Computed values

a free-standing (011) film of 8 cation layers cut from monoclinic (P21/c) HfO2, with 3 × (O added as a peroxide) on each face per 37 Å² cell by r2SCAN+rVV10 (remark: not checked against measurements) => layer-averaged cation Bader charge (cation layer 1, numbered from the side with the higher vacuum level) 2.59 e, layer-averaged cation Bader charge (cation layer 2, numbered from the side with the higher vacuum level) 2.64 e, layer-averaged cation Bader charge (cation layer 3, numbered from the side with the higher vacuum level) 2.66 e, layer-averaged cation Bader charge (cation layer 4, numbered from the side with the higher vacuum level) 2.65 e, layer-averaged cation Bader charge (cation layer 5, numbered from the side with the higher vacuum level) 2.65 e, layer-averaged cation Bader charge (cation layer 6, numbered from the side with the higher vacuum level) 2.66 e
aluminum cluster (n = 6) on a bare GaAs(110) substrate, adsorbed without reacting with the surface by rev-vdW-DF2 (remark: the same calculation in r2SCAN+rVV10 missed its lab check; the flat form isn't level) => energy of the heaped or upright form less the flat-lying form 0.52 eV
CdTe [F-43m], (111) surface plane, 18.9 Å slab cleaved between layers 2.84 Å apart to expose Cd and Te on opposite faces, positions optimized in the 1×1 cell, cadmium lying 0.93 Å below the highest atom of the tellurium face by r2SCAN (remark: may depend on the slab's thickness) => atomic displacement along the outward surface normal from the bulk-truncated position 0.13 Å, in-plane displacement from the bulk position 0.01 Å, Bader effective charge Q 0.57 e, d_min(Cd-Te) 2.832 Å
a-InGaO (In:Ga = 1:1), O atom (bonded to 2 In and 2 Ga; 3.65 Å from the defect) at interstitial H (charge +1; as a hydroxyl; nearest metals In at 2.7 Å, In at 2.7 Å, In at 2.7 Å, Ga at 3.0 Å and In at 3.3 Å) by r2SCAN (remark: such values missed their lab check; a learned potential made the glass) => ¹⁷O C_Q -2.25 MHz, quadrupolar asymmetry parameter ηQ 0.89
zinc-blende BN, H interstitial, most stable configuration on the diffusion path by r2SCAN (remark: not checked against measurements) => P_min (q = +1, EF at VBM), lowest principal value of the elastic dipole tensor Pij (P > 0 for expansion) 3.5 eV, middle of the three eigenvalues of the elastic dipole P, charge state q = +1, Fermi level pinned at the VBM, P > 0 for expansion 5.4 eV, highest principal component of the elastic dipole tensor, P_max (charge state +1, Fermi level at the valence band maximum, positive for expansion of the host) 22.1 eV
diffusion of the Al self-interstitial along the coincidence interface of IrAl(110) with Ta-terminated WC-type TaN(0001), 9:16 coincidence cell, rotation angle 5.9°, TaN strained by -0.4% and -4.2% by RPBE (remark: the same calculation in r2SCAN missed its lab check; an idealized interface) => activation energy for migration along [001] 1.58 eV, activation energy for migration along [1-10] 1.58 eV, migration barrier along the easiest direction, referenced to bulk 1.07 eV, migration barrier in the easiest direction minus the bulk's, plus the segregation energy -2.60 eV
hydrogenated amorphous silicon carbonitride (SiCN:H) with 39% H (modelled as Si36N22C28H54), reaction Si-C + H2S → Si-SH + H-C of one molecule with one Si-C bond, at one 1.9 Å bond picked as typical, with the attacked Si bonded to 1 N and 3 C, and the leaving C to 1 H and 3 Si at angles of 104°, 110° and 121° to the bond by r2SCAN+rVV10 (remark: this method missed its lab check on reaction energies; the glass is a bond-switching model) => reaction energy ΔE referenced to the isolated molecule and the bare glass, negative if favorable 2.04 eV
amorphous multicomponent oxide with In, Ga and Zn cations in a mole ratio of 3:1:2, O atom (bonded to 3 In and 1 Zn; 3.27 Å from the defect) at an O vacancy (charge +2; the missing O was bonded to 3 In and 1 Zn; nearest metals Zn at 1.9 Å, In at 2.3 Å, In at 2.4 Å, In at 2.6 Å and In at 3.4 Å) by r2SCAN (remark: not checked against measurements; a learned potential made the glass; includes a lasting rearrangement of the glass; without the cell's charged background, about 0.2 eV higher per unit of positive charge; with the core hole its sign may differ) => initial-state O 1s core-level shift (CLS) from the mean O binding energy in the defect-free film 0.41 eV, O 1s binding energy shift in the initial-state approximation, relative to the same atom without the defect 0.38 eV
180-degree domain wall lying in (010) in ferroelectric Pca21 ZrO2, half-unit-cell shift of the polar layers, tetragonal pattern preserved, +1% biaxial strain transverse to the polar axis by r2SCAN (remark: not checked against measurements) => wall energy 227 mJ/m², barrier for the whole wall to move one step, with oxygen staying in its cation tetrahedron 49.3 mJ/m², ΔP across the wall (O staying in its cation tetrahedron) 94.6 μC/cm²
gaseous Si(OH)4, name: tetrahydroxysilane by ωB97M-V//ωB97X-D3(BJ) (remark: not checked against measurements; unsure, as CCSD(T) disagrees) => vertical ionization potential 11.82 eV
amorphous SiO2 with 4.1 OH per nm², reaction O-H* + Ge2H6 → O-GeH3* + GeH4, 1.45 nm² cell, gas at 10 Pa by transition-state theory on optB88-vdW//r2SCAN+rVV10 (remark: r2SCAN+rVV10 missed its lab check on sticking probabilities; one patch of a glass that a learned potential made; the slab has a lower form; with estimated vibrations) => base-10 logarithm of the per-site net rate in s⁻¹ at 150 °C, assuming no competing reactions -16.3, base-10 logarithm of the per-site net rate in s⁻¹ at 250 °C, assuming no competing reactions -13.2, base-10 logarithm of the per-site net rate in s⁻¹ at 350 °C, assuming no competing reactions -11.1, base-10 logarithm of the per-site net rate in s⁻¹ at 450 °C, assuming no competing reactions -9.5
Cu4RbSe3 [P4/mmm], after r2SCAN structural relaxation by LAK => ρ₀λ product along a (constant mean free path approximation) 24.4 ×10⁻¹⁶ Ω m², product of bulk resistivity and electron mean free path for current along c, with constant mean free path 124 ×10⁻¹⁶ Ω m², resistivity-mean free path product ρλ in the constant-λ approximation (from the orientationally averaged conductivity) 33.3 ×10⁻¹⁶ Ω m²
the reaction SiH2* → SiH* + H* on Cu(111) by harmonic transition-state theory on RPBE//rev-vdW-DF2 => log₁₀ of the forward rate constant kf (s⁻¹) at 200 °C 11.0, log₁₀ of the forward rate constant kf (s⁻¹) at 300 °C 11.4, log₁₀ of the forward rate constant kf (s⁻¹) at 400 °C 11.7, lg(k_rev/s⁻¹) at 300 °C, site-normalised, unit coverages 11.0
(0001)-oriented α-Al2O3 with a hydroxylated surface, 15.3 bridge-bonded OH per nm², reaction O-H* + AlMe2(OiPr) → O-AlMe(OiPr)* + CH4 (first ligand exchange), 1.37 nm² supercell by r2SCAN+rVV10 => d(Al-O) of the new bond, product 1.75 Å
low-density a-InGaZnO4 model with ρ = 5.24 g·cm⁻³, Ga atom (neighbours O at 1.82, 1.87, 1.88 and 1.89 Å; nearest metal Zn at 3.10 Å; 2.37 Å from the defect) at interstitial H (charge +1; as a hydroxyl; nearest metals Ga at 2.4 Å, Zn at 2.5 Å, Ga at 2.7 Å, Ga at 3.4 Å and Zn at 3.5 Å) by r2SCAN ΔSCF (remark: not checked against measurements; a learned potential made the glass; without the cell's charged background, about 0.2 eV higher per unit of positive charge) => Ga 2p core-level shift (CLS) from the mean Ga binding energy in the pristine film 0.25 eV
gaseous VF5, name: vanadium pentafluoride by ωB97M-V//ωB97X-D3(BJ) (remark: not checked against measurements; probably too low, as the hole spreads too widely) => vertical ionization potential 14.94 eV
oxygen vacancy in a TiN(001)/m-HfO2(010)/TiN(001) electrode stack, in m-HfO2, 4.4 Å from the outermost atomic plane of the electrode at interface 1, coordinated by 4 Hf, 9.4×10¹³ cm⁻² by r2SCAN (remark: one site in one model) => ΔN_Bader of the electrode due to the defect (positive for electrons gained) 0.02, shortest distance across the vacancy, Hf-Hf 3.18 Å
Al(111) with 3.6 I/nm² on the terrace, etch step *AlI2 + *I → AlI3(g) (the Al is an adatom, and takes I from the terrace), 1.10 nm² supercell by rev-vdW-DF2//r2SCAN+rVV10 (remark: not checked against measurements; another form of the site takes a further ligand with no barrier) => forward activation energy -0.01 eV, ETS − E_products(ads) 0.32 eV, overall activation energy with desorption included, taken as the largest climb from any state to a later one 1.87 eV
Ni2W3N [P4132], after r2SCAN structural relaxation by r2SCAN + Boltzmann transport with a constant mean free path (remark: not checked against measurements) => transverse orbital magnetoresistance Δρ/ρ at Bλ = 100 T nm (averaged over three axes) 2.3 %, transverse orbital magnetoresistance Δρ/ρ at Bλ = 1000 T nm (averaged over three axes) 66 %, orbital Δρ∥/ρ0 averaged over three axes at Bℓ = 100 T·nm 1.7 %, orbital Δρ∥/ρ0 averaged over three axes at Bℓ = 1000 T·nm 25 %
α-GeSe [Pnma], Sb atom occupying a Se lattice site by DD-RSH-CAM => shortest Sb–Ge bond length, q = 0 2.70 Å, off-center displacement of Sb (charge state 0) 0.14 Å, shortest Sb–Ge bond length, q = -1 2.68 Å, off-center displacement of Sb (charge state -1) 0.19 Å
Si(111) surface with each topmost Si atom bonded to one H atom, etch step (*Si)Si(OH)3 + H2O(g) → *SiH + Si(OH)4(g) (H2O breaking the last Si-Si back bond; once the site has reacted with 2 H2O), cell area 1.15 nm² by rev-vdW-DF2//r2SCAN+rVV10 (remark: not checked against measurements) => pre-reaction adsorption energy (negative = favorable) -0.48 eV
bare (100) face of TiN, reaction InCp → In* + C5H5* (InCp = (cyclopentadienyl)indium), surface cell area 1.16 nm² by optB88-vdW//r2SCAN+rVV10 (remark: r2SCAN+rVV10 missed its lab check on barriers; a lower path may exist; its electronic state is in doubt) => energy barrier with respect to the adsorbed state 0.41 eV
electron-induced loss of a singly charged hydrogen cation from gas-phase SiH2(NH2) leaving neutral SiH(NH2) and 2 free electrons by PBE0-D3(BJ)//ωB97X-D3(BJ) (remark: not checked against measurements) => reaction threshold energy from thermochemistry at 0 K 15.89 eV
monoclinic Hf0.25Zr0.75O2 (P21/c) alloyed with Ge at 6.25% of the metal sites, stress-free, Zr23Hf7Ge2O64 SQS supercell, one configuration by LDA (remark: not checked against measurements) => theoretical bandgap (counting any defect levels) 3.4 eV